Calculated properties

compound, symmetry, system, theory, remark, result, lab value
C2H12N2O7P2, #2, -, r2SCAN+rVV10, -, nearest-neighbour bond length d(H–O) 1.01 Å; nearest-neighbour bond length d(H–N) 1.03 Å; nearest-neighbour bond length d(C–H) 1.09 Å; nearest-neighbour bond length d(P–O) 1.50 Å, -
DyCaCsBr6, #163, -, HSE06, 4f levels left out, calculated band gap 5.98 eV, -
Al3Zn4PdLa2, #115, -, r2SCAN, -, spectral width of the indefinite-permittivity range 0.00 eV; average interband ε₂ between 800 and 2500 nm 39, -
PdCoZr4, #124, -, r2SCAN, -, cell volume per atom 19.2 Å³/atom, -
Zr2Tl3LiS6, #12, -, HSE06, -, calculated Eg (direct) 1.99 eV; calculated energy gap including spin-orbit interaction 1.39 eV; calculated minimum vertical band gap in the presence of SOC 1.82 eV, -
MnICl3, #14, -, r2SCAN+U+rVV10, -, total magnetic moment per atom 0.00 μB/atom, -
Ga3Pd2Y, #191, -, r2SCAN, -, average interband ε₂ between 800 and 2500 nm 25, -
Rh3Mg2Te, #164, -, r2SCAN, -, Rh 4d partial density of states at the Fermi level per eV per Rh atom 0.73; Te 5s partial density of states at the Fermi level per eV per Te atom 0.095; Te 5p partial density of states at the Fermi level per eV per Te atom 0.39, -
NaLiPd2F6, R3, -, r2SCAN, -, electron effective mass 4.80 mₑ, -
Li3CeU2S6, C2/m, -, r2SCAN, -, nearest-neighbour bond length d(Li–S) 2.71 Å; nearest-neighbour bond length d(U–S) 2.80 Å; nearest-neighbour bond length d(Ce–S) 2.86 Å, -
Zr(HPO3)2, P-3, -, r2SCAN+rVV10, -, average Bader charge of Zr 2.84 e; average Bader charge of H -0.57 e; average Bader charge of P 3.70 e; average Bader charge of O -1.52 e, -
MnNi7As2, I4/mmm, -, r2SCAN, -, DOS at the Fermi level 0.62 per eV per atom, -
TiVMn2, Fm-3m, -, r2SCAN, -, σ_abs/V for a small spherical nanoparticle in water at λ = 400–700 nm 12 μm²/μm³; σ_abs/V for a small spherical nanoparticle in water at λ = 700–1350 nm 4.6 μm²/μm³, -
KGeNbO5, #15, -, r2SCAN, -, nearest-neighbour bond length d(Ge–O) 1.76 Å; nearest-neighbour bond length d(Nb–O) 1.94 Å; nearest-neighbour bond length d(K–O) 2.54 Å, -
Al5AuV6, #71, -, r2SCAN, -, C11 222 GPa; C12 55.1 GPa; C13 85.6 GPa; C22 232 GPa; C23 104 GPa; C33 187 GPa, -
Ir9Rh2Ni, #123, -, r2SCAN, -, DOS at the Fermi level 1.00 per eV per atom, -
AuPt3Ni2, #123, -, r2SCAN, -, σ_abs/V for a small spherical nanoparticle in water at λ = 400–700 nm 15 μm²/μm³; σ_abs/V for a small spherical nanoparticle in water at λ = 700–1350 nm 3.2 μm²/μm³, -
KCuGaF6, P21/c, -, r2SCAN, -, nearest-neighbour bond length d(Ga–F) 1.85 Å; nearest-neighbour bond length d(Cu–F) 1.88 Å; nearest-neighbour bond length d(K–F) 2.80 Å, -
Pd4CaP2, #65, -, r2SCAN, -, bulk modulus B0 134 GPa, -
Ca2Pt2Zn3, C2/m, -, r2SCAN, -, Vzz(Ca) -3.12 ×10²¹ V/m²; calcium electric field gradient (EFG) asymmetry parameter 0.44; absolute value of the nuclear quadrupole coupling constant of calcium 3.08 MHz; highest ν_NQR(Ca) 0.647 MHz, -
Rh4ScY3, #123, -, r2SCAN, -, R at λ = 450 nm 30 %; R at λ = 550 nm 43 %; R at λ = 633 nm 54 %; R at λ = 650 nm 56 %, -
PdCo2Zr2Hf5, #127, -, r2SCAN, -, interband contribution to ε2 at 3 eV 15; interband contribution to ε2 at 5 eV 9.9, -
AlInNa2Te4, #82, -, r2SCAN+rVV10, -, m* of holes parallel to the (001) plane 0.99 mₑ; hole effective mass along c 0.41 mₑ, -
Au2AgY, #225, 197Au Mössbauer effect, r2SCAN, -, Au quadrupole splitting 0.00 mm/s, -
C11H12N4O3S, #2, -, r2SCAN+rVV10, -, E above hull 202 meV per atom; cohesive energy Ec 4.87 eV atom⁻¹; volumetric mass density 1.59 g/cm³, -
UCrPb2O6, #12, -, r2SCAN+U, -, Cr spin moment magnitude (with SOC) 2.44 μB; U spin moment magnitude (with SOC) 0.78 μB, -
Sn2AlAu5, #12, -, r2SCAN, -, Au 5d partial density of states at the Fermi level per eV per Au atom 0.079; Al 3p partial density of states at the Fermi level per eV per Al atom 0.37; Sn 5s partial density of states at the Fermi level per eV per Sn atom 0.093; Sn 5p partial density of states at the Fermi level per eV per Sn atom 0.43, -
GaZnPtPd, #216, -, r2SCAN, -, interband contribution to ε2 at 0.5 eV 44; interband contribution to ε2 at 0.75 eV 13; interband contribution to ε2 at 1 eV 5.2; interband contribution to ε2 at 1.25 eV 3.1; interband contribution to ε2 at 1.5 eV 2.9; interband contribution to ε2 at 2 eV 4.7, -
C8H6N4O8, #14, -, r2SCAN+rVV10, -, enthalpy of formation -0.14 eV atom⁻¹, -
VRb2Cl4, #139, -, r2SCAN+U+rVV10, -, electron effective mass 1.40 mₑ, -
gadolinium sesquichloride, #12, -, r2SCAN+rVV10, -, elastic shear modulus 19.4 GPa; E 48.7 GPa; Poisson coefficient 0.26; volumetric mass density 5.26 g/cm³; bulk modulus B 31.9 GPa; universal elastic anisotropy (AU) 0.56, "Gd2Cl3 (Cm): density 5.21 g/cm³ (single crystal, X-ray density, X-ray diffraction)"
IrCaSi, #129, -, r2SCAN, -, average Bader charge of Ca 1.33 e; average Bader charge of Ir -1.53 e; average Bader charge of Si 0.20 e, -